DFT results

Formula & Symmetry & Theory & Remark & Alloy formation enthalpy from the Fm-3m parent compounds CeO2 and ZrO2 [meV atom⁻¹] \\
\hline
Zr3CeO8 & Pm-3m & DFT (PBEsol) & doubtful: the cell and its end members may not have kept one structure & 33.34 \\